According to r2SCAN, Al2O7SiSr2 (No. 4) has an isochoric specific heat at 298 K of 0.563 J/(g K).

At the r2SCAN+rVV10 level, Ag3NbTe4 (No. 215) shows an isochoric specific heat at 298 K of 0.208 J/(g K).

At the r2SCAN level, Ca2OTe (P4/nmm) shows an isochoric specific heat at 298 K of 0.403 J/(g K).

According to r2SCAN, zinc aluminum selenide (ZnAl2Se4) (No. 82) has an isochoric specific heat at 298 K of 0.365 J/(g K).

According to r2SCAN+rVV10, chromium trioxide (CrO3) (No. 14) has an isochoric specific heat at 298 K of 0.693 J/(g K).

According to r2SCAN, CsFO3U (No. 11) has an isochoric specific heat at 298 K of 0.286 J/(g K).

According to r2SCAN, wulfenite (lead molybdate) (No. 88) has an isochoric specific heat at 298 K of 0.319 J/(g K).

According to r2SCAN, Na2RuO3 (C2/c) has an isochoric specific heat at 298 K of 0.609 J/(g K).

At the r2SCAN level, olivine-type Mg2S4Sn shows an isochoric specific heat at 298 K of 0.531 J/(g K).

At the r2SCAN+U level, Ge2MgMnO6 (No. 15) shows an isochoric specific heat at 298 K of 0.571 J/(g K).

According to r2SCAN, Al3GaN4 (No. 215) has an isochoric specific heat at 298 K of 0.600 J/(g K).

At the r2SCAN level, Ag3CrO4F (P-43m) shows an isochoric specific heat at 298 K of 0.407 J/(g K).

According to r2SCAN, barium vanadium sulfide (BaVS3) (No. 9) has an isochoric specific heat at 298 K of 0.397 J/(g K).

According to r2SCAN, Ba2O10Ta2Te (No. 61) has an isochoric specific heat at 298 K of 0.309 J/(g K).

According to r2SCAN, AsCaFZn (No. 129) has an isochoric specific heat at 298 K of 0.465 J/(g K).

According to r2SCAN, α-magnesium pyrovanadate (No. 14) has an isochoric specific heat at 298 K of 0.743 J/(g K).